r²SCAN+rVV10 predicts that the band of the antisymmetric C-H stretch of CH3 bonded to C (12 modes per cell) at the reacting site after the step Si-H* + Hf(NEt2)4 → Si-Hf(NEt2)3* + HNEt2 on (2×1)-reconstructed Si(100) surface with each dimer atom capped by a single H (simulation cell of 1.2 nm²) (remark: not checked against measurements; the product may have lower forms) has an infrared intensity per cell for polarization perpendicular to the surface of 58 km/mol.